Simulation summary

yttrium zirconate pyrochlore was studied in r2SCAN, where its computed E_gap equals 3.38 eV. Co₅Ni₃Cu₂ (space group Amm2) was studied in HISS, where its computed E_gap equals 0.00 eV. InAl₃STe₅ (space group Cm) (4.5 GPa) was studied in DD-r2SCANH, where its computed E_gap equals 1.23 eV. Within HSE06, SrHg₂InBi (space group C2/m) is found to have a computed E_gap of 0.00 eV. Within HSE06, TiRu6Ge6 (space group P6/mmm) is found to have a computed E_gap of 0.00 eV. Within sX-LDA, 1T-titanium disulphide (-2% strain applied along the [0001] axis) is found to have a computed E_gap of 0.36 eV. Experimentally, unstrained TiS2 (CdI2 type, P-3m1) has a band gap of 0.3 eV (single crystal). Within HSE06, SrCd6As2 (space group P4/mmm) (at 3 GPa) is found to have a computed E_gap of 0.00 eV. CoNiFeCu (space group Pmm2) (under biaxial strain of +3% in the (001) plane, other dimensions fixed) was studied in PBEsol, where its computed E_gap equals 0.00 eV. C₂H₃P (space group Cmc2₁) (1.5 GPa) was studied in r2SCAN+rVV10, where its computed E_gap equals 3.19 eV. Ti3Rh (space group Cmcm) was studied in HSE06, where its computed E_gap equals 0.00 eV. Sb2S3 (space group R-3c) (at 1.5 GPa) was studied in HSEsol, where its computed E_gap equals 1.43 eV. In the lab, Sb2S3 (stibnite, Pnma) at ambient pressure shows a band gap of 1.72 eV. Y₃P₂Bi (space group P-3m1) (1 GPa) was studied in HSE06, where its computed E_gap equals 0.00 eV.